- Nb2Fe3Ge in P63/mmc: r²SCAN bulk elastic modulus 175 GPa
- FePd4Pt4 in I4/mmm: r²SCAN bulk elastic modulus 219 GPa